First-principles data

When cubic Tc2NbGe (space group Fm-3m) is calculated with r²SCAN, the magnetic moment per atom is 0.0 μB per atom.
We ran GGA-PBEsol on hexagonal Pd3Ca5O12 (space group P-62m) and found that its magnetic moment per atom is 0.1 μB per atom.
When monoclinic PdTeI4 (space group P2_1/c) is calculated with optB86b-vdW, the volume per atom is 36 Å³ per atom.
When monoclinic FeCsSe2 (space group C2) is calculated with r²SCAN, the crystal density is 4.63 g/cm^3, the decomposition energy ΔE_d (compound minus competing phases) is 126 meV atom⁻¹ and the E_coh is 3.46 eV/atom.
We ran r²SCAN on orthorhombic PbAu2Pd2Sb3 (space group Imm2) and found that its formation energy per atom is -0.2 eV/atom.
We ran the free ion's multiplets on monoclinic YbLiSi2O6 (space group C2/c) and found that its free-ion μ_eff of the f ion at 300 K is 4.5 μB.
We ran GGA-PBE on cubic Be7P2N8 (space group F-43m) and found that its crystal density is 3.13 g/cm^3, its decomposition energy ΔE_d (compound minus competing phases) is 92 meV atom⁻¹ and its E_coh is 5.34 eV/atom.
When cubic Os3MoNb4 (space group Im-3m) is calculated with GGA-PBE, the formation energy per atom is -0.2 eV/atom.
When cubic K3AlF6 (tripotassium hexafluoroaluminate) (space group Fm-3m) is calculated with HSE, the calculated min. direct gap is 8.71 eV.
We ran r²SCAN on cubic PtEuH3 (space group Pm-3m) (remark: the magnetic order is undecided) and found that its maximum local moment m_max is 6.74 μB, its magnetisation μ_0M is 1.49 T, its unsigned degree of spin polarisation at E_F is 23 % and its E(lowest non-FM order) − E(FM) is 1 meV per magnetic atom.
We ran r2SCAN+U on monoclinic CoCuY2O6 (space group P2_1/m) and found that its formation energy per atom is -2.5 eV/atom.
We ran r²SCAN on Pt3B2 (space group R-3c) and found that its crystal density is 16.41 g/cm^3, its E_coh is 6.13 eV/atom and its density of states at the Fermi level is 0.13 per eV per atom.